compound; case; functional; remark; result
aqueous-phase H⁺ dissociation step from HSO₃⁻ to SO₃²⁻; ligand, in any protonation state: sulfite; LC-ωPBE-D3(BJ)/SMD//B3LYP-D4 with no outer waters and a literature proton hydration energy; "the same calculation in ωB97M-V/SMD missed its lab check; the method's mean absolute error on like measurements is 3.8 log units"; acid dissociation exponent at 25 °C 16.6
reaction [TaCl(OH)₄(H₂O)](aq) ⇌ [TaOCl(OH)₃(H₂O)]⁻(aq) + H⁺(aq); -; LC-ωPBE-D3(BJ)/SMD//B3LYP-D4 with no outer waters and a literature proton hydration energy; "the same calculation in ωB97M-V/SMD missed its lab check; the method's mean absolute error on like measurements is 4.1 log units"; acid dissociation exponent at 25 °C 6.1
H⁺ release from aqueous [Co(C₂HO₄)(H₂O)₅]⁺ with elimination of H₂O to form dissolved [Co(C₂O₄)(H₂O)₄]; ligand, in any protonation state: oxalate; r2SCAN-D4/SMD//B3LYP-D4 with 12 explicit outer waters; "the same calculation in ωB97M-V/SMD missed its lab check; the method's mean absolute error on like measurements is 2.6 log units"; acid dissociation exponent at 25 °C -2.7
ionization equilibrium [Fe(C₃H₂O₄)(H₂O)₄]⁺ ⇌ H⁺ + [Fe(C₃H₂O₄)(OH)(H₂O)₃] in aqueous media; ligand, in any protonation state: malonate; ωB97M-V/SMD//B3LYP-D4 with 12 explicit outer waters; "this method missed its lab check; the method's mean absolute error on like measurements is 1.6 log units"; "acid dissociation exponent at 25 °C 4.6; standard Gibbs free energy change for the reaction at 25 °C 26.3 kJ/mol"
ionization equilibrium [Cu(C₂H₈N₂)(H₂O)]⁺ ⇌ H⁺ + [Cu(C₂H₈N₂)(OH)] in aqueous media; ligand, in any protonation state: ethylenediamine; PBE0-D3(BJ)/SMD//B3LYP-D4 with no outer waters and a literature proton hydration energy; "the same calculation in ωB97M-V/SMD missed its lab check; the method's mean absolute error on like measurements is 4.1 log units"; acid dissociation exponent at 25 °C 12.9
acid dissociation [Cd(C₃H₄N₂)(H₂O)₅]²⁺ ⇌ [Cd(C₃H₃N₂)(H₂O)₅]⁺ + H⁺ in water; ligand, in any protonation state: pyrazole; ωB97M-V/SMD//B3LYP-D4 with 12 explicit outer waters plus a DLPNO-CCSD(T) correction found without them; "the same calculation in ωB97M-V/SMD missed its lab check; the method's mean absolute error on like measurements is 1.9 log units"; acid dissociation exponent at 25 °C 9.5
ionization equilibrium [TaCl₂(OH)₄]⁻ ⇌ H⁺ + [TaOCl₂(OH)₃]²⁻ in water; -; PBE0-D3(BJ)/SMD//B3LYP-D4 with 12 explicit outer waters; "the same calculation in ωB97M-V/SMD missed its lab check; the method's mean absolute error on like measurements is 2.2 log units"; acid dissociation exponent at 25 °C 1.9
ionization equilibrium [Ta(OH)₄(H₂O)₂]⁺ ⇌ H⁺ + [TaO(OH)₃(H₂O)₂] in aqueous media; -; r2SCAN-D4/SMD//B3LYP-D4 with no outer waters and a literature proton hydration energy; "the same calculation in ωB97M-V/SMD missed its lab check; the method's mean absolute error on like measurements is 4.0 log units"; acid dissociation exponent at 25 °C 3.3
proton dissociation step [Ga(C₃H₄N₂)(H₂O)₅]^3+ <=> [Ga(C₃H₄N₂)(OH)(H₂O)₄]^2+ + H^+ in water; ligand, in any protonation state: imidazole; r2SCAN-D4/SMD//B3LYP-D4 with no outer waters and a literature proton hydration energy; "the same calculation in ωB97M-V/SMD missed its lab check; the method's mean absolute error on like measurements is 4.0 log units"; acid dissociation exponent at 25 °C -2.7
acid dissociation [Ni(C₆H₅N₃)(H₂O)₅]²⁺ ⇌ [Ni(C₆H₄N₃)(H₂O)₅]⁺ + H⁺ in water; ligand, in any protonation state: benzotriazole; r2SCAN-D4/SMD//B3LYP-D4 with no outer waters and a literature proton hydration energy; "the same calculation in ωB97M-V/SMD missed its lab check; the method's mean absolute error on like measurements is 4.0 log units"; acid dissociation exponent at 25 °C 6.2
the aqueous equilibrium [Ta(O2)(OH)4(H2O)]⁻ ⇌ [Ta(O2)(OH)5]²⁻ + H⁺; ligand, in any protonation state: peroxide; r2SCAN-D4/SMD//B3LYP-D4 with no outer waters and a literature proton hydration energy; "the same calculation in ωB97M-V/SMD missed its lab check; the method's mean absolute error on like measurements is 4.0 log units"; acid dissociation exponent at 25 °C 9.7
H⁺ release from aqueous [Ag(C₂H₃N₃)(H₂O)₂]⁺ with elimination of H₂O to form dissolved [Ag(C₂H₂N₃)(H₂O)]; ligand, in any protonation state: 1,2,4-triazole; ωB97M-V/SMD//B3LYP-D4 with no outer waters and a literature proton hydration energy; "this method missed its lab check; the method's mean absolute error on like measurements is 4.1 log units"; "acid dissociation exponent at 25 °C 6.4; standard Gibbs free energy change for the reaction at 25 °C 36.7 kJ/mol"
conversion of [GeF₂(OH)₂(H₂O)₂] to [GeF₂(OH)₃]⁻ in water by H⁺ dissociation coupled with H₂O elimination; -; LC-ωPBE-D3(BJ)/SMD//B3LYP-D4 with no outer waters and a literature proton hydration energy; "the same calculation in ωB97M-V/SMD missed its lab check; the method's mean absolute error on like measurements is 4.1 log units"; acid dissociation exponent at 25 °C -4.9
ionization equilibrium [VO(O₂)(OH)₂]⁻ ⇌ H⁺ + [VO₂(O₂)(OH)]²⁻ in water; ligand, in any protonation state: peroxide; LC-ωPBE-D3(BJ)/SMD//B3LYP-D4 with no outer waters and a literature proton hydration energy; "the same calculation in ωB97M-V/SMD missed its lab check; the method's mean absolute error on like measurements is 4.1 log units"; acid dissociation exponent at 25 °C 12.9
aqueous equilibrium [Ca(OH)(H2O)6]⁺ + H2O ⇌ [Ca(OH)2(H2O)6] + H⁺; -; ωB97M-V/SMD//B3LYP-D4 with no outer waters and a literature proton hydration energy; "this method missed its lab check; the method's mean absolute error on like measurements is 4.1 log units"; "acid dissociation exponent at 25 °C 15.9; standard Gibbs free energy change for the reaction at 25 °C 90.7 kJ/mol"
aqueous-phase conversion of [TeOF₅]⁻ to [TeOF₅(OH)]²⁻ that consumes H₂O and liberates H⁺; -; PBE0-D3(BJ)/SMD//B3LYP-D4 with 12 explicit outer waters; "the same calculation in ωB97M-V/SMD missed its lab check; the method's mean absolute error on like measurements is 2.2 log units"; acid dissociation exponent at 25 °C 9.7
proton dissociation step [Ce(H₂O)₈]^3+ <=> [Ce(OH)(H₂O)₇]^2+ + H^+ in water; -; ωB97M-V/C-PCM//B3LYP-D4 with no outer waters and a literature proton hydration energy; the same calculation in ωB97M-V/SMD missed its lab check; acid dissociation exponent at 25 °C -0.6
ionization of aqueous C₃H₄O₄ to C₃H₃O₄⁻ and H⁺; ligand, in any protonation state: malonate; ωB97M-V/C-PCM//B3LYP-D4 with no outer waters and a literature proton hydration energy; the same calculation in ωB97M-V/SMD missed its lab check; acid dissociation exponent at 25 °C 0.3
the aqueous equilibrium [Zr(C2O4)(OH)2(H2O)3] ⇌ [Zr(C2O4)(OH)3(H2O)]⁻ + H2O + H⁺; ligand, in any protonation state: oxalate; r2SCAN-D4/SMD//B3LYP-D4 with no outer waters and a literature proton hydration energy; "the same calculation in ωB97M-V/SMD missed its lab check; the method's mean absolute error on like measurements is 4.0 log units"; acid dissociation exponent at 25 °C 2.8
the aqueous equilibrium [NbOF(OH)2(H2O)2] ⇌ [NbOF(OH)3(H2O)]⁻ + H⁺; -; ωB97M-V/SMD//B3LYP-D4 with 12 explicit outer waters; "this method missed its lab check; the method's mean absolute error on like measurements is 1.6 log units"; "acid dissociation exponent at 25 °C 7.4; standard Gibbs free energy change for the reaction at 25 °C 42.4 kJ/mol"
acid dissociation [Fe(NO₃)(H₂O)₅]²⁺ ⇌ [Fe(NO₃)(OH)(H₂O)₄]⁺ + H⁺ in water; ligand, in any protonation state: nitrate; ωB97M-V/SMD//B3LYP-D4 with 12 explicit outer waters; "this method missed its lab check; the method's mean absolute error on like measurements is 1.6 log units"; "acid dissociation exponent at 25 °C 2.2; standard Gibbs free energy change for the reaction at 25 °C 12.4 kJ/mol"
the aqueous equilibrium [VO(O2)2(H2O)]⁻ ⇌ [VO(O2)2(OH)]²⁻ + H⁺; ligand, in any protonation state: peroxide; r2SCAN-D4/SMD//B3LYP-D4 with no outer waters and a literature proton hydration energy; "the same calculation in ωB97M-V/SMD missed its lab check; the method's mean absolute error on like measurements is 4.0 log units"; acid dissociation exponent at 25 °C 8.9
ionization equilibrium [CoCl₂(H₂O)₄]⁺ ⇌ H⁺ + [CoCl₂(OH)(H₂O)₃] in aqueous media; -; ωB97M-V/SMD//B3LYP-D4 with 12 explicit outer waters plus a DLPNO-CCSD(T) correction found without them; "the same calculation in ωB97M-V/SMD missed its lab check; the method's mean absolute error on like measurements is 1.9 log units; a large T1 diagnostic; a species often fell apart among outer waters"; acid dissociation exponent at 25 °C 5.1
Cu(C₂H₆O₇P₂)(H₂O)₃(aq) + H₂O = Cu(C₂H₅O₇P₂)(H₂O)₄⁻ + H⁺; ligand, in any protonation state: 1-hydroxyethane-1,1-diphosphonate; PBE0-D3(BJ)/SMD//B3LYP-D4 with no outer waters and a literature proton hydration energy; "the same calculation in ωB97M-V/SMD missed its lab check; the method's mean absolute error on like measurements is 4.1 log units"; acid dissociation exponent at 25 °C 9.4